formula  system  method  superconducting critical temperature T_c with 0.1 added electrons per atom in r2SCAN [K]  r2SCAN-based critical temperature for superconductivity in anisotropic theory under n-type doping of 0.1 electrons per atom [K]  r2SCAN λ_ep at 0.1 e⁻/atom doping  logarithmic average phonon frequency ω_log at a doping of 0.1 electrons per atom in r2SCAN [meV]
zincblende GaP  carriers: electrons, per-atom: 0.1  r2SCAN  2.1  2.2  0.54  13.7